First-principles data

We ran DFT (r2SCAN) on the (110) surface of Ta4W4Mo3 [C2/m] (8.9 Å film) and found that its mean nearest-neighbor separation is 2.663 angstrom, its slab thickness between the outermost nuclei is 8.010 angstrom and its minimum nearest-neighbour distance is 2.573 angstrom.
When Nb2TiVS5O3 [Cm, no. 8] is calculated with MS0 (remark: doubtful: it includes the strain energy of another functional's geometry), the formation enthalpy is -1.65 eV/atom.
When the (11-20) surface of CoPdNi2 [P-6m2] (6.4 Å film) is calculated with DFT-PBEsol, the vacuum work function is 4.69 eV.
We ran hybrid DFT (HSE06) on a ZnSeF(100) slab [C2, no. 5] (t_film = 17.0 Å) and found that its calculated Eg is 2.30 eV.
When a neutral strontium monovacancy (VSr) (site 1 of 2) in Sr4RuGaO8 [Cmmm, no. 65] (cell size N_atoms = 28) is calculated with DFT-PBEsol (remark: not the ground state), the total spin magnetic moment of the cell is 4 μ_B and the largest local magnetic moment (spin contribution) is 1.039 μ_B.
When a sheet of Y2OBr2 [C2/m] (1 layer) is calculated with DFT (LDA) (remark: doubtful: the gap is so narrow that the bands may be crossed or inverted), the calculated minimum direct band gap is 0.162 eV.
We ran DFT (r2SCAN) on Ta substituting for V (next to 3 N) in V8Ga2C3N3 [P-3m1] (4.17% Ta) and found that its electronic DOS in a window of about ±0.4 eV centered on the Fermi energy is 0.602 states/eV per atom.
When a 2D sheet of ordered W0.4Mo0.6S2 [Cm, no. 8] (2 ML) is calculated with HSE06+D3(BJ), the CBM depth below vacuum is 4.10 eV.
When MnCoNi2 [P4/mmm, no. 123] is calculated with r²SCAN+rVV10, the electronic DOS in a window of about ±0.4 eV centered on the Fermi energy is 0.607 states/eV per atom, the spin polarisation of the electronic states near the Fermi level is -44.06 % and the largest local magnetic moment (spin contribution) is 3.612 μ_B.
When Ba2Ag3In6 [P-62m, no. 189] is calculated with DFT-PBEsol, the electronic DOS in a window of about ±0.4 eV centered on the Fermi energy is 0.488 states/eV per atom.
We ran HSEsol on a TaTi2C3(10-10) slab [P-3m1, no. 164] (t_film = 10.7 Å) and found that its electronic DOS in a window of about ±0.2 eV centered on the Fermi energy is 0.174 states/eV per atom.
We ran hybrid DFT (HSE06) on a EuNiSi2(001) slab [Cmcm, no. 63] (t_film = 4.0 Å) (remark: not the ground state; doubtful: it includes the strain energy of another functional's geometry) and found that its surface formation energy is 1.21 J/m^2.
When a substitutional vanadium impurity at the chromium site in Cr2Rh [Fd-3m, no. 227] (1-in-16 replacement) is calculated with MS0, the electronic DOS in a window of about ±0.4 eV centered on the Fermi energy is 0.711 states/eV per atom.
When a Ca3PdIn3Sn2(10-10) slab [P-62m, no. 189] (t_film = 6.5 Å) is calculated with rev-vdW-DF2, the electronic DOS in a window of about ±0.2 eV centered on the Fermi energy is 0.909 states/eV per atom.
When Mg5LaAg4 [P4/mmm, no. 123] is calculated with rev-vdW-DF2, the electronic DOS in a window of about ±0.4 eV centered on the Fermi energy is 0.435 states/eV per atom.
When a SnSi3CGe3(010) slab [Amm2, no. 38] (t_film = 8.2 Å) is calculated with DFT (r2SCAN), the vacuum work function is 4.77 eV.
When the (10-11) surface of Y2Se3 [R-3c] (8.8 Å film) is calculated with TASK, the IP is 6.84 eV.
We ran BEEF-vdW on a neutral rhodium monovacancy (VRh) in MnRhAsO [P4/nmm, no. 129] (32-atom host supercell, chemical potentials taken from the elemental phases) (remark: doubtful: it includes the strain energy of another functional's geometry) and found that its ΔEf is 1.95 eV.
We ran MS0 on a substitutional antimony impurity at the lead site (SbPb) in Ba3ScPb2O9 [P-3m1, no. 164] (1-in-4 replacement) and found that its electronic DOS in a window of about ±0.4 eV centered on the Fermi energy is 0.551 states/eV per atom.
We ran hybrid DFT (HSE06) on Nb substituting for Sc in wolframite-type ScTaO4 [P2/c] (1 in 4) and found that its calculated max. energy gap near EF is 3.561 eV, its calculated energy of the lowest unoccupied state relative to the highest occupied state is 1.496 eV and its total spin magnetic moment of the cell is 2 μ_B.
When a substitutional antimony impurity at the tellurium site (SbTe) in moncheite (platinum ditelluride) (1-in-18 replacement) is calculated with MS-PBEl, the electronic DOS in a window of about ±0.4 eV centered on the Fermi energy is 0.365 states/eV per atom.
When Cu3In [I4/mmm] is calculated with PET-OMat-S (machine-learned potential), the formation enthalpy is 0.03 eV/atom.
We ran DFT (LDA) on Sc4GeTe3 [Cmmm] and found that its electronic DOS in a window of about ±0.4 eV centered on the Fermi energy is 0.519 states/eV per atom.
We ran DFT (r2SCAN) on an Au3In4Sn2(100) slab [I-4m2, no. 119] (t_film = 9.3 Å) and found that its mean nearest-neighbor separation is 2.821 angstrom, its slab thickness between the outermost nuclei is 7.553 angstrom and its minimum nearest-neighbour distance is 2.749 angstrom.